Calculated properties

Q: What does PBEsol on HSE06 geometries give for a Pt_Al center in AlN (aluminum nitride) (charge +2, spin 1/2, about Cs symmetry, nucleus: Al with 4 N at 1.86 to 1.95 Å, 3.23 Å from the atom with the most spin, mean of 2 alike)?
A: The ²⁷Al nuclear quadrupole coupling constant (NQCC) is 6.57 MHz and the net unpaired spin inside the atomic Voronoi polyhedron is 0.009 electrons.